DFT results

| crystal | space group | system | method | remark | work function φ [eV] |
|---|---|---|---|---|---|
| PdAgSn4 | P4/mmm | (101) surface, 15.1 Å film | PBEsol | - | 4.23 |
| Pd6SnTe2 (palladium tin telluride) | I4mm | (100) face, 8.0 Å slab | HSE06 | - | 4.68 |
| Nb3In | P4/mmm | (110) surface, 7.2 Å film | HSE06 | - | 4.62 |
| intermetallic Mg3ZnAl | C2/m | (110) face, 16.7 Å slab | HSE06 | - | 3.78 |
| intermetallic Mg2RuIn | P63/mmc | (0001) face, 4.2 Å slab | r2SCAN | - | 3.32 |
| intermetallic ScHf3Pt2 | Pmc21 | (110) face, 7.9 Å slab | MS0 | - | 3.28 |
| TaWSi (tantalum tungsten silicide) | Ima2 | (010) face, 12.0 Å slab | vdW-DF-cx | - | 3.68 |
| TaFeGe | P-62m | (10-10) surface, 16.1 Å film | r2SCAN | doubtful | 4.19 |
| intermetallic Nb5Ru6Pd | Immm | (001) face, 12.7 Å slab | r2SCAN | - | 4.60 |
| intermetallic V2WMo2 | R-3m | (10-11) face, 7.2 Å slab | r2SCAN | - | 3.62 |
| LaCo2P2 (lanthanum cobalt phosphide) | P4/nmm | (100) face, 6.0 Å slab | r2SCAN | doubtful | 3.68 |
| InPd4Sb3 (indium palladium antimonide) | Imm2 | (100) face, 8.1 Å slab | rMS-RPBEl | - | 4.43 |
| Ba2TaS2Se2 | I4/mmm | (100) face, 11.9 Å slab | HSEsol | - | 3.33 |
| V3W5 | P4/mmm | (110) surface, 10.9 Å film | r2SCAN | - | 4.89 |
| intermetallic Ir4Co5 | - | (110) surface slab, around 11 Å thick, {100} surface in the parent cubic setting, substitutional Rh on the outermost Co sites | r2SCAN | doubtful | 5.27 |
| intermetallic Sc5Co | C2/m | (100) face, 20.3 Å slab | PBEsol | - | 3.20 |
| intermetallic Ta4In | I4/m | (001) face, 6.9 Å slab | r2SCAN-L | - | 3.66 |
| intermetallic Cu8GaAl2 | P-1 | (100) face, 7.1 Å slab | r2SCAN | - | 4.34 |
| Cs2TaBr6 (cesium tantalum bromide) | Fm-3m | (110) face, 3.8 Å slab | r2SCAN+SOC | - | 3.64 |
| AsP5 | - | Te-for-P substitution (Te_P) (site 2 of 5) in a sheet, substituted fraction x = 1/25 | LAK | doubtful | 4.02 |
| intermetallic Mg3PtAu2 | P4/mmm | (110) face, 4.5 Å slab | WC | doubtful | 3.61 |
| LaCrAs2 (lanthanum chromium arsenide) | - | (11-20) surface slab, roughly 8 angstroms thick, using the ordered phase's crystallographic axes, outermost lanthanum atoms replaced by praseodymium | PBEsol | - | 3.75 |
| intermetallic Ta3Cr | - | (110) surface slab, t ≈ 9 Å, outermost Cr atoms replaced with Mn | HSE06 | - | 4.70 |
| UPS | P4/nmm | (100) face, 14.8 Å slab | LDA+SOC | doubtful | 3.96 |